Computed values

## As substituting for Si at the Σ9 (221)[1-10] symmetric tilt grain boundary in fluorite CoSi2, 1.27 nm² per solute atom
RPBE results
remark: not checked against measurements
segregation energy from a substitutional site in bulk CoSi2 (negative if bound) (most stable site): -0.29 eV